First-principles data

With PBEsol, we obtain for the (11$\bar{2}$0) RhRu surface in R$\bar{3}$m, no. 166 (film thickness 5.3 Å) a mean nearest-neighbour distance of 2.530 Å, a height difference between the highest and lowest nuclei in the film of 3.781 Å and a minimum interatomic distance of 2.520 Å. With r2SCAN+rVV10, we obtain for a sheet of BN in P-6m2 (3 layers) a mean nearest-neighbour distance of 1.444 Å, a thickness between the outermost atoms of 6.546 Å and a mean layer spacing of 3.272 Å. Calculations on the (110) PbCoNb surface in F$\bar{4}$3m, no. 216 (film thickness 10.6 Å) with PBEsol yield a mean nearest-neighbour distance of 2.496 Å, a height difference between the highest and lowest nuclei in the film of 9.094 Å and a minimum interatomic distance of 2.357 Å. Calculations on the (11$\bar{2}$0) NbAlN$_{2}$ surface in R$\bar{3}$m, no. 166 (film thickness 5.7 Å) with LDA yield a mean nearest-neighbour distance of 1.968 Å, a height difference between the highest and lowest nuclei in the film of 4.260 Å and a minimum interatomic distance of 1.886 Å. Calculations on the (001) surface of MgO in Fm-3m (10.5 Å film) with r2SCAN yield a mean nearest-neighbour distance of 2.091 Å, a height difference between the highest and lowest nuclei in the film of 8.442 Å and a minimum interatomic distance of 2.081 Å. With r2SCAN, we obtain for the (110) SnGaTe$_{2}$ surface in P4/mmm, no. 123 (film thickness 9.1 Å) a mean nearest-neighbour distance of 2.990 Å, a height difference between the highest and lowest nuclei in the film of 6.415 Å and a minimum interatomic distance of 2.846 Å. Calculations on a (001) surface slab of TiSi$_{2}$ (around 8 angstroms thick, outermost titanium swapped out for vanadium) with LDA yield a mean nearest-neighbour distance of 2.441 Å, a thickness between the outermost atoms of 6.402 Å and a nearest-neighbor distance between a substituted site and the rest of the film of 2.389 Å. Calculations on the (010) AlIn$_{2}$PSb$_{2}$ surface in Cm, no. 8 (film thickness 8.8 Å) with PBEsol yield a mean nearest-neighbour distance of 2.520 Å, a height difference between the highest and lowest nuclei in the film of 7.374 Å and a minimum interatomic distance of 2.318 Å. With PBEsol, we obtain for the (11-20) surface of YSi2 in P6/mmm (8.1 Å film) a mean nearest-neighbour distance of 2.556 Å, a height difference between the highest and lowest nuclei in the film of 6.255 Å and a minimum interatomic distance of 2.333 Å. With PBE, we obtain for the (010) C54 TiGe$_{2}$ surface (film thickness 8.7 Å) a mean nearest-neighbour distance of 2.610 Å, a height difference between the highest and lowest nuclei in the film of 7.591 Å and a minimum interatomic distance of 2.571 Å. Calculations on a sheet of GeBi2Te4 in R3m (1 layer) with rev-vdW-DF2 yield a mean nearest-neighbour distance of 3.028 Å, a thickness between the outermost atoms of 11.32 Å and a lattice constant a of 4.307 Å. With PBEsol, we obtain for the (11-20) surface of TaSi3C2Ge2 in P3m1 (8.4 Å film) a mean nearest-neighbour distance of 2.034 Å, a height difference between the highest and lowest nuclei in the film of 8.540 Å and a minimum interatomic distance of 1.806 Å.